- a-La₀.₇Y₀.₃O₁.₂₉N₀.₁₄/SiGe₃: r2SCAN with hybrid band edges (remark: a learned potential made the glass; this method failed its lab check) electron barrier 1.809 eV, hole barrier 1.017 eV
- film of Ir₄Si₅(100) on InAs(110): r2SCAN+rVV10 with HSE06 band edges (remark: this method failed a lab check: a barrier's change between two metals on one substrate) electron barrier -0.25 eV, hole barrier 0.55 eV